| crystal | symmetry | functional | reflectance at 450 nm [%] | reflectance at 550 nm [%] | reflectance at 633 nm [%] | reflectance at 650 nm [%] |
|---|---|---|---|---|---|---|
| Lu₄Zn₅Ge₆ | No. 36 | r2SCAN meta-GGA | 55 | 54 | 51 | 51 |
| Sn4AsTe2S | P2/m | r2SCAN+rVV10 | 69 | 72 | 70 | 70 |
| La₂Au₄Ge₃Sb | No. 115 | r2SCAN meta-GGA | 54 | 55 | 56 | 56 |
| LaSc₃Al₄ | No. 51 | r2SCAN meta-GGA | 56 | 55 | 57 | 57 |
| V₃PtBe₈ | No. 156 | r2SCAN meta-GGA | 54 | 53 | 53 | 54 |
| SrNiCu₃ | No. 63 | r2SCAN meta-GGA | 50 | 58 | 60 | 60 |
| cubic barium metaplumbate | - | r2SCAN meta-GGA | 15 | 15 | 15 | 15 |
| Ce₂SbO₂ | No. 139 | r2SCAN meta-GGA | 26 | 31 | 32 | 31 |
| MnNi₆Ge | No. 123 | r2SCAN meta-GGA | 59 | 65 | 64 | 64 |
| PtAu8 | I4/mmm | r2SCAN meta-GGA | 52 | 59 | 66 | 68 |
| Sc₈PtGa₂ | No. 12 | r2SCAN meta-GGA | 44 | 51 | 56 | 57 |
| LaNiRuAs2 | P4/nmm | r2SCAN meta-GGA | 51 | 45 | 46 | 46 |
| SrMgPtGa₂ | No. 44 | r2SCAN meta-GGA | 53 | 66 | 63 | 63 |
| Ru₄ZnAl₅ | No. 123 | r2SCAN meta-GGA | 40 | 43 | 44 | 43 |
| KPu₂F₆ | No. 139 | r2SCAN+U | 8 | 9 | 7 | 6 |
| Y₆Sn₂SbTe₃ | No. 12 | r2SCAN+rVV10 | 35 | 36 | 38 | 38 |
| Ca₂La₃Ru | No. 71 | r2SCAN meta-GGA | 46 | 53 | 59 | 59 |
| C15b YMgNi₄ | - | r2SCAN meta-GGA | 48 | 59 | 67 | 68 |
| ScMg2Ge | P4/mmm | r2SCAN meta-GGA | 56 | 51 | 50 | 50 |
| PdAu₂Al₂ | No. 36 | r2SCAN meta-GGA | 57 | 57 | 57 | 59 |
| ScZrGa₄ | No. 71 | r2SCAN meta-GGA | 52 | 50 | 50 | 51 |
| FeCo₂AuN | No. 123 | r2SCAN meta-GGA | 48 | 50 | 49 | 49 |
| TiV₂Re₃ | No. 123 | r2SCAN meta-GGA | 53 | 54 | 54 | 55 |
| Ta₂AuC | No. 166 | r2SCAN meta-GGA | 44 | 51 | 55 | 55 |